formula	case	method	remark	Arrhenius activation energy of molecular desorption (250 °C) [eV]	log10 of the rate constant of molecular desorption in s⁻¹ (150 °C)	log10 of the rate constant of molecular desorption in s⁻¹ (250 °C)	log10 of the rate constant of molecular desorption in s⁻¹ (350 °C)	log10 of the rate constant of molecular desorption in s⁻¹ (450 °C)
amorphous HfO2 surface with an OH density of 6.7 nm⁻²	1-hexene adsorbed, 1.19 nm² surface unit cell	transition-state theory on HSE06-D3(BJ)//r2SCAN+rVV10	not checked against measurements; one patch of a glass that a learned potential made	0.92	5.9	8.0	9.4	10.4